Simulation summary

compound & symmetry & theory & density [g/cm³] & energy above competing phases [meV/atom] & cohesive energy [eV/atom] & states at Fermi level [per eV per atom] \\
\hline
Th$_{3}$Ru$_{2}$Al$_{4}$ & #174 & DFT-r2SCAN & 8.80 & 24 & 5.57 & 0.74 \\